According to GGA-PBEsol, ZrTi3Ni8 (Immm) (remark: doubtful: the cell and its end members may not have kept one structure) has an energy of mixing from TiNi2 and ZrNi2 in the I4/mmm structure of 12.80 meV/atom. According to RPA@r²SCAN, ZrTiNi4 (Cmmm) has an energy of mixing from TiNi2 and ZrNi2 in the I4/mmm structure of 15.27 meV/atom.